Simulation summary

- Pd3Ti [P6_3/mmc], neutral V_{Pd} defect: r2SCAN with the RPA's correction formation energy of a neutral Pd vacancy including the random phase approximation correction 2.34 eV
- Pd2K2Se [I4/mmm]: r2SCAN meta-GGA formation energy from the elements -0.5 eV per atom